Computed values

formula  symmetry  case  method  Weiss temperature θ from exchange constants fitted to HSE06 spin-configuration energies [K]  expt.
Cr5O12  R-3  transition: Néel  HSE06 fit to orders  -63  -
Mn5O8Zn3  I-43m  transition: Curie  HSE06 fit to orders  -813  -
FeGa2In2NO6  P6_3mc  transition: Néel  HSE06 fit to orders  -1994  -
cubic IrNiO6Sr2  -  transition: either  HSE06 fit to orders  224  -
FeInO3  R32  transition: Néel  HSE06 fit to orders  -371  -
Fe3V2O8  Cmc21  transition: Curie  HSE06 fit to orders  -465  -
CsS2V  I4_122  transition: Curie  HSE06 fit to orders  -176  -
CoFeO5V  Pnma  transition: Curie  HSE06 fit to orders  -299  -
CaFe2(CO3)4  P-1  transition: Néel  HSE06 fit to orders  -50  -
Co2V2O7  Fdd2  transition: Néel  HSE06 fit to orders  23  -
CaCu3O4  Pm-3n  transition: Néel  HSE06 fit to orders  -265  -
CaMn3O4  Pmn2_1  transition: Néel  HSE06 fit to orders  -758  -
MnVO3  P-1  transition: Néel  HSE06 fit to orders  -145  Curie-Weiss temperature -430 K (ilmenite type (MnVO3 I), Curie-Weiss fit above 100 K, sample not entirely pure)
O12Ru2Sr4W  R-3  transition: Néel  HSE06 fit to orders  -133  -
Cu6O8Pb  Fm-3m  transition: Néel  HSE06 fit to orders  -171  -
nickel pyrophosphate  Fdd2  transition: Néel  HSE06 fit to orders  5  -
Fe2Mn6O18W3  P1  transition: Curie  HSE06 fit to orders  -451  -
Na2Ni2O12S3  C2/c  transition: Néel  HSE06 fit to orders  -15  -
Ba6HfNi3O18RuSc  R3m  transition: Néel  HSE06 fit to orders  -97  -
FeO10SbTm4  Pm  transition: Curie  HSE06 fit to orders  -576  -
MnFeF6  C2/c  transition: Néel  HSE06 fit to orders  -224  -
Fe3GaLi4Mn8O16  P-4m2  transition: Curie  HSE06 fit to orders  -1219  -
Ca2Ru2O7  Fd-3m  transition: Néel  HSE06 fit to orders  -253  -
vanadium dioxide  I4_1/amd  transition: Curie  HSE06 fit to orders  -7  VO2 (phase not stated): Curie-Weiss temperature -629 K (metallic phase above 340 K, magnetic susceptibility)